Computed values

We ran r2SCAN meta-GGA on Fe₂NiPt₄Cu [P4mm] and found that its ρ is 15.47 g/cm3, its energy relative to the most stable decomposition products is 64 meV atom⁻¹, its energy of cohesion is 5.33 eV/atom and its D(E_F) is 0.64 per eV per atom.

We ran r2SCAN+rVV10 on a (001)-oriented surface of arsenopyrite-type IrN₂ and found that its electron affinity χ from a semilocal functional is 4.55 eV and its semi-local DFT ionization potential (IP) is 5.08 eV.

When the (001) surface of Ru5Ir3 [Pmm2] is calculated with r2SCAN meta-GGA, the surface energy is 2.74 J/m².

When corundum-type Rh₂O₃ (no spin) is calculated with r2SCAN meta-GGA, the V/N is 10.6 Å³ per atom.

When the (100) surface of Ag3InGa2Se6 [I-4] is calculated with r2SCAN meta-GGA, the surface energy is 0.61 J/m².

We ran r2SCAN meta-GGA on ScAsS [Pnma] and found that its ρ is 4.62 g/cm3, its energy relative to the most stable decomposition products is 59 meV atom⁻¹, its energy of cohesion is 4.79 eV/atom and its D(E_F) is 0.01 per eV per atom.

We ran DFT (PBEsol) on Sr₂PdSn₆ [Cmce] and found that its ρ is 6.64 g/cm3, its energy relative to the most stable decomposition products is 22 meV atom⁻¹ and its D(E_F) is 0.33 per eV per atom.

When a (10-1)-oriented surface of ordered In₁.₇₅Al₀.₂₅Se₅ [Cm] is calculated with r2SCAN+rVV10 (remark: may be polar), the surface energy is 0.23 J/m².

We ran HSE06 hybrid DFT on ordered Hf₀.₅Zr₀.₅O₂ [P2₁/c] and found that its calculated smallest direct band-gap energy E_g,dir is 5.39 eV and its calculated band gap including spin-orbit coupling is 5.38 eV.

We ran r2SCAN+rVV10 on CsAuSnS3 [C2/m] and found that its formation energy per atom is -0.74 eV/atom.

We ran r2SCAN+rVV10 on RuTlSn₄ [Cmcm] and found that its V/N is 24.2 Å³ per atom.

When a Se interstitial defect in dolomite-type SrSn(BO₃)₂ is calculated with the study of a defect (r2SCAN, against HSE06's band edges), the mid-gap defect formation energy in the most favourable chemical-potential limit is 4.31 eV and the midgap interstitial formation energy E_form relative to the elemental phase is 4.31 eV.

When the (110) surface of YMoB4 [Pbam] (slab: large) is calculated with the study of adsorption in HSE06+D4 (starting from r2SCAN+rVV10's structures), the ΔE_ads of H (HSE06-D4) is -1.60 eV.

When a (100)-oriented surface of chalcopyrite MgSnP₂ is calculated with r2SCAN+rVV10, the surface energy is 0.97 J/m².

We ran r2SCAN+rVV10 on a (010)-oriented surface of BiCd₂AlO₆ [P2₁/c] and found that its surface energy is 1.50 J/m².

We ran HSE06 hybrid DFT on double perovskite Ca₂FeMoO₆ and found that its formation energy per atom is -2.42 eV/atom.

When ordered Mg₀.₂Zn₀.₈S [P3m1] is calculated with r2SCAN+rVV10, the ρ is 3.71 g/cm3, the energy relative to the most stable decomposition products is 23 meV atom⁻¹ and the energy of cohesion is 3.48 eV/atom.

When Ge₄As₂Te₇ [R-3m] is calculated with HSE06 hybrid DFT, the calculated smallest direct band-gap energy E_g,dir is 0.46 eV and the calculated band gap including spin-orbit coupling is 0.20 eV.

We ran HSE06 hybrid DFT on Zr₂FeNiSb₂ [R3m] and found that its calculated smallest direct band-gap energy E_g,dir is 1.58 eV and its calculated band gap including spin-orbit coupling is 1.35 eV.

When Nd₁₀In₃Te₃ [P-62m] is calculated with r2SCAN+rVV10, the formation energy per atom is -0.91 eV/atom.

We ran r2SCAN meta-GGA on hexagonal Laves phase YRu₂ and found that its energy cost of the most favourable interchange of two atoms of different species is 3.15 eV.

When a (100)-oriented surface of IrW₇Se₁₆ [Amm2] is calculated with r2SCAN+rVV10, the surface energy is 0.20 J/m².

When a (11-20)-oriented surface of Hf₅NiSb₃ [P6₃/mcm] (no spin) is calculated with r2SCAN+rVV10, the surface energy is 1.63 J/m².

When a (201)-oriented surface of Pd₂Au₅Zn [Pbam] is calculated with RPBE, the DFT (RPBE) adsorption energy for H* is -0.01 eV, the DFT (RPBE) adsorption energy for S* is -0.42 eV and the DFT-RPBE ΔΔE_ads(H − S) is 0.40 eV.